Computed values

diamond cubic Si (space group Fd-3m, No. 227), Cd(i) center, charge +1, spin 1/2, about Td symmetry, nucleus: Si with 4 Si at 2.36 Å, 7.08 Å from the atom with the most spin, mean of 4 alike | HSE06 (remark: this charge is never the stable one; probably depends on the cell's size; the isotropic part lacks core polarization) | eigenvalue of A(²⁹Si) closest to zero -4.32 MHz | intermediate-magnitude principal value of the ²⁹Si hyperfine tensor -4.32 MHz | ²⁹Si principal hyperfine coupling constant of largest magnitude -4.35 MHz